Calculations on the etch step (*Si)2(*SiH)Si(OH) + H2O(g) + H2O(g) → (*Si)2Si(OH)2 + *SiH2 + H2O(g) (H2O breaking the Si-Si dimer bond, with a second H2O as the proton's relay) on OH,H-co-terminated Si(100)-(2×1), one OH and one H per dimer, with same-side placement of every OH in the row (1.18 nm² surface cell) with RPBE//r2SCAN+rVV10 (remark: r2SCAN+rVV10 missed its lab check on barriers; a higher saddle may lie on the way) yield an Ea from the adsorbed state of 2.04 eV, an energy of the transition state relative to the isolated reactants of 1.40 eV and an activation energy of the reverse reaction, measured from the adsorbed products of 1.63 eV.